BaPbTi2O6 (space group P4/mmm); HSE03; computed band gap Eg 2.4 eV